First-principles data

When aqueous Si–N bond cleavage in Si(NH$_2$)$_3$-N(SiH$_3$)$_2$ (Si3N4 cluster model) by H2O with the assistance of H$_2$SO$_4$ (microsolvated by 3 additional H2O, c(preassociated etchant) = 1 mol/L, associative path) is calculated with ωB97M-V/C-PCM//B3LYP-D4 (remark: this method missed its lab check), the Gibbs energy of the fourth transition state relative to the separated reactants (Si-N breaks, 25 °C) is -39.6 kJ/mol. We ran ωB97X-D3(BJ) on the reactant complex of the gas-phase ligand exchange Cu(acac)2 + Al(C2H5)3 → Cu(C2H5)(acac) + Al(C2H5)2(acac) (doublet; acac: acetylacetonate) and found that its Cu-O distance (bond that the reaction breaks) is 1.96 Å, its Cu-O Mayer bond order (bond that the reaction breaks) is 0.95, its Al-C distance (bond that the reaction breaks) is 2.00 Å, its Al-C Mayer bond order (bond that the reaction breaks) is 0.98, its Cu-C distance (bond that the reaction forms) is 2.77 Å and its Cu-C Mayer bond order (bond that the reaction forms) is 0.07. When an O atom (bonded to 2 In and 1 Zn; 3.61 Å from the defect) at interstitial H (charge +1; as a hydroxyl; nearest metals In at 2.5 Å, In at 2.5 Å, In at 2.8 Å, In at 3.0 Å and In at 3.3 Å) in amorphous In-Ga-Zn oxide (In:Ga:Zn = 4:1:1) is calculated with HSE06 on r2SCAN geometries (remark: such values missed their lab check; a learned potential made the glass), the quadrupole coupling C_Q of ¹⁷O is 4.55 MHz. We ran PBEsol ΔSCF on r2SCAN+rVV10 geometries on a surface O atom (bonded to 3 Zr, and to Mg of the adsorbate; 0.6 Å below the adsorbate-free surface's top heavy atom; one of 2 alike) beside intact adsorbed MgCp2 on clean ($\bar{1}$11) face of ZrO$_2$ in the monoclinic phase (adsorbate coverage of 0.75 per nm²) (remark: its lab check passed, but had no case like this; partly dissociated, with a bond stretched by over 18%) and found that its core-level O 1s binding energy (from the vacuum level of the adsorbate-free surface, calibrated to one measured line) is 535.02 eV and its core-level O 1s binding-energy shift (relative to the substrate's own line) is -0.31 eV. When the reaction 1/3 [CuCl]3(g) + 1/2 CH3CH2OH(g) → Cu(s) + 1/2 CH3CHO(g) + HCl(g) is calculated with r2SCAN+rVV10//rev-vdW-DF2 (remark: this method missed its lab check, putting depositions too far uphill), the electronic reaction energy is 0.17 eV, the reaction free energy with each gas at 1 bar (200 °C) is -0.34 eV, the reaction free energy with each gas at 1 bar (300 °C) is -0.42 eV and the reaction free energy with each gas at 1 bar (400 °C) is -0.51 eV. When water-induced Y–O bond scission in aqueous YCl$_2$(H$_2$O)-OY(OH)$_2$(H$_2$O) (a molecular model of Y$_2$O$_3$) (microsolvated by 3 additional waters, hydrolysis in pure water) is calculated with PBE0-D3(BJ)/SMD//B3LYP-D4 (remark: this method missed its lab check; includes the metal's uptake of water; the metal may hold too few waters; forms with a further bridge, which can be much lower, were left out), the Gibbs energy of the reactant complex relative to the separated reactants (25 °C) is -83.8 kJ/mol. When $\mathrm{N_{Te}}$ in zinc-blende cadmium(II) telluride in No. 216 is calculated with DD-RSH-CAM (remark: this method missed its lab check), the highest stable charge is 0.00 e and the lowest stable charge is -1 e. We ran DFT-HSE06 on the ($\mathrm{Zr_{La}}$–$\mathrm{Vac_{O}}$) defect complex in A-lanthanum sesquioxide (charge 0, spin 1/2, on the O site with 4 La at a mean 2.39 Å, about Cs symmetry, nucleus: Zr with 4 O at 2.06 to 2.24 Å, part of the defect and with the most spin) (remark: not checked against measurements; this charge is never the stable one) and found that its quadrupole coupling eQVzz/h of ⁹¹Zr is -79.2 MHz and its field-gradient asymmetry η is 0.15. When Si3H8 adsorbed on Si-terminated C54-TiSi2(111) precovered with 4.4 CH3CH(CH3)O per nm² (1.36 nm² cell) is calculated with rev-vdW-DF2 (remark: this method missed its lab check on clean surfaces; the surface itself rearranges; the layer rearranges into a lower form than its reference; an adsorbed state may be short-lived; it may split as it lands; the search may have missed a lower arrangement of the layer), the adsorption energy (negative if bound) is -0.34 eV. When Al_5 on hydroxylated monoclinic HfO$_2$($\bar{1}$11) (2.3 terminal, 2.3 bridging OH per nm²) (most stable three-dimensional or standing geometry) is calculated with r2SCAN+rVV10, the shortest Al-Al distance within the cluster is 2.46 Å, the shortest distance to a surface O atom is 1.83 Å, the net Bader charge on the cluster is 2.22 e, the net Hirshfeld spin moment on the cluster is 0.6 μB and the adhesion energy against the free cluster frozen in this shape (positive if bound) is 6.56 eV. When surface-bound CH$_3$O on the mixed Co/Si-terminated (110) plane of CoSi$_2$ (slab area 1.21 × 10⁻¹⁴ cm² per cell) is calculated with RPBE//rev-vdW-DF2 (remark: not checked against measurements; the surface itself rearranges), the mean formation energy per adsorbate (10.7 per nm², against CH4(g), H2O(g) and H2(g)) is 1.65 eV. We ran PBE0-D3(BJ)/SMD//B3LYP-D4 on aqueous Si–N bond cleavage in Si(NHSiH$_3$)$_2$(NH$_2$)-NH$_2$ (Si3N4 cluster model) by H2O with the assistance of NH$_3$ (3 additional explicit water molecules, 1 M etchant, associative mechanism) (remark: this method missed its lab check; the change with temperature is unreliable; ωB97M-V's Si-N barriers are far below those from measured etch rates) and found that its log10 of the Eyring rate per bond in s⁻¹ (80 °C, 1 mol/L of etchant) is 1.8.